When a Si dangling bond (backed by two Ge and one Si) with added Br near the interface of HfO2/SiO2 on Si0.75Ge0.25(001) strained to Si (d = 0.6 Å from interface 4 into Si0.75Ge0.25, lower Si0.75Ge0.25(001)/SiO2 interface) is calculated with HISS (remark: one site in one model; the site was built around H, so may be tight; a lower structure may be missing; not checked against measurements), the E_pass (vs. Br2 molecules, EF at Si0.75Ge0.25 midgap, exothermic if negative) is -1.22 eV and the passivation reaction energy (negative if exothermic) from HBr, releasing 1/2 H2 (Fermi level at mid-gap of Si0.75Ge0.25) is -0.66 eV.